First-principles data

crystal; symmetry; method; density [g/cc]
NaCu6Se4; R-3m, #166; r²SCAN; 6.16